Calculated properties

MgZnO2 (Cm), Mn substituting for Mg (site 1 of 2), 1 in 9 / r²SCAN (remark: doubtful: two programs disagree under PBEsol) / substitution energy 2.12 eV
zinc-blende GaSb (F-43m), Zn substituting for Ga, 1 in 16 / PBE+D3(BJ) (remark: doubtful: it includes the strain energy of another functional's geometry) / substitution energy 0.29 eV